Simulation summary

At the DFT-PBEsol level, a neutral Si vacancy (site 4 of 5) in Pt7PdGe3Si5 [Pm] (32-atom cell, from the pure elements) shows a formation energy E_f of 1.39 eV. At the HSEsol+SOC level, a LaAg2Zn(11-20) slab [R-3m, no. 166] (11.4 Å slab) (remark: doubtful: it includes the strain energy of another functional's geometry) shows a surface formation energy of 1.05 J m-2. At the OFR2 level, Pd3Cu5 [Cmmm, no. 65] (remark: doubtful: it includes the strain energy of another functional's geometry) shows a ΔEf of -0.09 eV/atom. According to DD-RSH-CAM, Pb2SnBr6 [R-3m] has a theoretical widest band gap in the vicinity of the Fermi level of 3.403 eV and a theoretical energy gap between occupied and unoccupied states of 3.403 eV. At the DFT-HSE06 level, a NaLi2Sb(110) slab [Fm-3m, no. 225] (7.2 Å slab) shows a mean distance to the closest neighbouring atom of 2.833 angstrom, a vertical distance between the film's topmost and bottommost nuclei of 4.815 angstrom and a shortest interatomic contact of 2.747 angstrom. At the DFT-r2SCAN level, the Hf_Zn defect in wurtzite zinc monosulfide (1-in-18 replacement) (remark: doubtful: the moment doesn't fit the electron count, so bands are partly filled on this k-mesh) shows a net spin magnetisation per cell of 1.75 Bohr magnetons and a maximum spin magnetic moment on a single atom of 0.760 Bohr magnetons. At the DFT (LDA) level, an atomically thin sheet of BiSF [Pnma, no. 62] (1-layer-thick film) shows a VBM depth below vacuum of 6.19 eV. According to DFT-r2SCAN, the Ba_K defect in KCa2O6I [R3, no. 146] (1-in-4 replacement) has a theoretical widest band gap in the vicinity of the Fermi level of 2.909 eV and a theoretical energy gap between occupied and unoccupied states of 0.000 eV.